LiO in C2/m / HSE06+BSE / binding energy of the lowest direct exciton: 2.813 eV / energy of the lowest bright exciton: 4.304 eV